Relaxed structures from a DFT study of the gas-phase ligand exchange NbBr5 + Al(N(CH3)2)3 → Nb(N(CH3)2)Br4 + Al(N(CH3)2)2Br

They can include metastable forms and fragments. Learned potentials proposed many of the starting structures.

The products' complex (1 Al, 5 Br, 6 C, 18 H, 3 N and 1 Nb atoms, singlet), relaxed in ωB97X-D3(BJ):
34
pbc="F F F"
Nb -1.117 2.741 1.629
Br -1.993 0.849 0.05
Br -0.447 4.684 2.99
Br 0.077 -1.256 2.379
Br -2.094 1.626 3.509
Br -2.424 4.183 0.169
Al -0.412 -1.163 0.134
C -1.374 -3.135 -1.691
H -2.155 -2.908 -2.447
H -0.396 -2.911 -2.144
H -1.41 -4.227 -1.507
N -1.557 -2.381 -0.472
C -2.808 -2.671 0.195
H -3.686 -2.409 -0.431
H -2.89 -2.102 1.135
H -2.897 -3.745 0.453
C 1.129 2.639 -0.143
H 1.941 3.381 -0.08
H 1.472 1.707 -0.614
H 0.315 3.053 -0.756
N 0.647 2.325 1.199
C 1.644 1.883 2.163
H 2.336 2.719 2.363
H 2.186 1.016 1.759
H 1.161 1.58 3.101
C 0.809 -0.335 -2.269
H 1.345 0.595 -2.555
H 1.184 -1.134 -2.94
H -0.257 -0.181 -2.5
N 0.99 -0.658 -0.868
C 2.376 -0.892 -0.524
H 2.471 -1.167 0.538
H 2.825 -1.711 -1.122
H 3.007 0.006 -0.701

An intermediate (1 Al, 5 Br, 6 C, 18 H, 3 N and 1 Nb atoms, singlet), relaxed in ωB97X-D3(BJ):
34
pbc="F F F"
Nb -0.932 1.29 2.684
Br 0.816 2.394 3.913
Br -2.591 0.065 0.953
Br -2.742 1.439 4.314
Br -0.451 -0.986 3.432
Br -1.756 3.328 1.591
Al -0.498 -0.25 -0.211
C 1.758 0.244 1.391
H 2.38 0.109 0.493
H 2.327 0.846 2.117
H 1.55 -0.74 1.816
N 0.498 0.944 1.016
C 0.935 2.166 0.285
H 1.448 2.856 0.975
H 0.089 2.685 -0.166
H 1.628 1.88 -0.52
C 1.309 -2.373 -0.607
H 1.191 -3.187 -1.351
H 1.82 -1.542 -1.123
H 2 -2.749 0.176
N 0.037 -1.95 -0.06
C -0.678 -3.046 0.556
H -1.637 -2.707 0.972
H -0.101 -3.501 1.387
H -0.893 -3.855 -0.171
C -0.313 -0.274 -3.045
H 0.449 0.262 -3.647
H 0.091 -1.266 -2.796
H -1.192 -0.433 -3.702
N -0.671 0.454 -1.844
C -1.323 1.711 -2.143
H -0.64 2.443 -2.62
H -2.177 1.567 -2.834
H -1.73 2.177 -1.232

The reactants' complex (1 Al, 5 Br, 6 C, 18 H, 3 N and 1 Nb atoms, singlet), relaxed in ωB97X-D3(BJ):
34
pbc="F F F"
Nb 0.197 1.823 3.19
Br 1.384 1.451 1.011
Br 0.453 -0.575 3.537
Br -0.512 3.969 2.246
Br 1.977 2.592 4.56
Br -1.781 1.807 4.595
Al -0.005 -0.329 -0.609
C -1.945 0.528 1.186
H -1.324 1.287 1.803
H -2.971 0.9 1.355
H -1.801 -0.432 1.697
N -1.555 0.509 -0.163
C -2.065 1.625 -0.946
H -3.168 1.676 -0.889
H -1.788 1.499 -2.002
H -1.666 2.6 -0.603
C 1.634 -2.405 0.374
H 1.798 -3.379 -0.131
H 2.382 -1.698 -0.021
H 1.857 -2.552 1.45
N 0.293 -1.903 0.164
C -0.728 -2.794 0.669
H -1.733 -2.402 0.446
H -0.655 -2.937 1.767
H -0.659 -3.799 0.207
C 1.567 -0.858 -2.898
H 2.666 -0.707 -2.895
H 1.367 -1.875 -2.527
H 1.236 -0.817 -3.955
N 0.881 0.127 -2.084
C 1.115 1.48 -2.538
H 2.195 1.736 -2.534
H 0.747 1.64 -3.571
H 0.607 2.21 -1.889
